DFT results

r2SCAN+rVV10 gives C$_{6}$H$_{9}$Cl$_{3}$O$_{3}$ in P2$_{1}$ a mean Bader basin volume (C) of 7.3 Å³, a mean Bader basin volume (H) of 6.2 Å³, a mean Bader basin volume (O) of 15.1 Å³ and a mean Bader basin volume (Cl) of 28.4 Å³.
r²SCAN gives the europium chromium boride EuCr$_{2}$B$_{6}$ in Immm a mean Bader basin volume (Eu) of 15.5 Å³, a mean Bader basin volume (Cr) of 8.7 Å³ and a mean Bader basin volume (B) of 8.5 Å³.
r²SCAN predicts that MgTe$_{2}$O$_{5}$ in Pbcn has a mean Bader basin volume (Mg) of 4.8 Å³, a mean Bader basin volume (Te) of 17.1 Å³ and a mean Bader basin volume (O) of 15.5 Å³.
r2SCAN+rVV10 predicts that P4O9 in R-3c has a mean Bader basin volume (P) of 5.3 Å³ and a mean Bader basin volume (O) of 15.4 Å³.
r2SCAN+U gives the lead actinium plutonium oxide PbAcPuO$_{6}$ in P$\bar{3}$1c a mean Bader basin volume (Pb) of 23.3 Å³, a mean Bader basin volume (Ac) of 23.1 Å³, a mean Bader basin volume (Pu) of 13.2 Å³ and a mean Bader basin volume (O) of 15.1 Å³.
r²SCAN predicts that intermetallic CaNi$_{4}$Ga in Cmmm has a mean Bader basin volume (Ca) of 12.4 Å³, a mean Bader basin volume (Ni) of 14.0 Å³ and a mean Bader basin volume (Ga) of 14.9 Å³.
r²SCAN gives the scandium ruthenium silicide ScRu$_{2}$Si in Cmcm a mean Bader basin volume (Sc) of 9.9 Å³, a mean Bader basin volume (Ru) of 18.9 Å³ and a mean Bader basin volume (Si) of 11.5 Å³.
r²SCAN predicts that intermetallic Ni$_{6}$RhZn in Fmmm has a mean Bader basin volume (Ni) of 10.8 Å³, a mean Bader basin volume (Rh) of 14.8 Å³ and a mean Bader basin volume (Zn) of 10.5 Å³.